DFT results

r²SCAN+rVV10 gives a free-standing (110) slab of tetragonal (P42/nmc) ZrO2 with 2 cation layers (indexed on a 3.6 × 3.6 × 5.2 Å cell, with 2 H2O taken up on each face per 26 Å² cell) (remark: not checked against measurements) a σ_surf along the 5.08 Å cell vector (tension-positive convention) of -0.54 N/m, a surface stress ⊥ 5.08 Å cell edge (+ tensile, − compressive) of -0.50 N/m and a magnitude of the shear component of the surface stress along the 5.08 Å axis of 0.01 N/m.